DFT results

formula & space group & case & theory & result \\
\hline
VSSe & P-6m2, hexagonal & (0001) biaxial strain, ε = -1% & PBE & density of states within about 0.2 eV of the Fermi level 0.602 states/eV per atom; spin polarisation near the Fermi level -17.78 %; largest spin moment on one atom 0.568 μB \\
Li2AuAgSn2 & P-6m2, hexagonal & - & LDA & density of states within about 0.2 eV of the Fermi level 0.266 states/eV per atom \\
RuCoGa2 & P4/mmm & at 6 GPa & LDA & density of states within about 0.2 eV of the Fermi level 0.537 states/eV per atom; mean Fermi velocity 3.821 10⁵ m/s \\
Ag2Sb & R-3m & - & r2SCAN & density of states within about 0.2 eV of the Fermi level 0.263 states/eV per atom; mean Fermi velocity 11.86 10⁵ m/s \\
WMo & Cmme & - & PBE & density of states within about 0.2 eV of the Fermi level 0.548 states/eV per atom; mean Fermi velocity 7.399 10⁵ m/s \\
tantalum(III) nitride (TaN) & P63mc, hexagonal & - & r2SCAN+rVV10 & density of states within about 0.2 eV of the Fermi level 0.182 states/eV per atom \\
L21 Cu2NiSn & - & - & WC & density of states within about 0.2 eV of the Fermi level 0.430 states/eV per atom; mean Fermi velocity 7.464 10⁵ m/s \\
HgIn & R-3m, rhombohedral & (0001) biaxial strain, ε = +1.2% & LDA+SOC & density of states within about 0.2 eV of the Fermi level 0.447 states/eV per atom; mean Fermi velocity 11.99 10⁵ m/s \\
Fe2CoNi & P2/m, monoclinic & - & SCAN & density of states within about 0.2 eV of the Fermi level 0.712 states/eV per atom; mean Fermi velocity 3.648 10⁵ m/s; spin polarisation near the Fermi level -63.35 %; largest spin moment on one atom 2.757 μB \\
orthorhombic tungsten monophosphide & - & uniaxial [100] strain of -1% & r2SCAN & density of states within about 0.2 eV of the Fermi level 0.375 states/eV per atom \\
B2 CoGa & Pm-3m, cubic & (001) biaxial strain, ε = -4.5% & LDA & density of states within about 0.2 eV of the Fermi level 0.455 states/eV per atom; mean Fermi velocity 4.488 10⁵ m/s; energy relative to the unstrained cell 17.39 meV/atom \\
ordered Sn0.3Ge0.3Si0.4 & Imm2, orthorhombic & (001) biaxial strain, ε = -1.5% & PBEsol & density of states within about 0.2 eV of the Fermi level 0.083 states/eV per atom; energy relative to the unstrained cell 4.198 meV/atom; mean in-plane stress, positive in tension -1.682 GPa \\
MoP & Fm-3m & - & WC & density of states within about 0.2 eV of the Fermi level 1.177 states/eV per atom; mean Fermi velocity 3.987 10⁵ m/s \\
CoNi3Si2 & P-3m1 & - & SCAN & density of states within about 0.2 eV of the Fermi level 0.533 states/eV per atom \\
ordered InP0.5Sb0.5 & P3m1, trigonal & pressurized to 1 GPa & LDA & density of states within about 0.2 eV of the Fermi level 0.053 states/eV per atom \\
MoReS2Se2 & P3m1, trigonal & - & optB88-vdW & density of states within about 0.2 eV of the Fermi level 0.489 states/eV per atom \\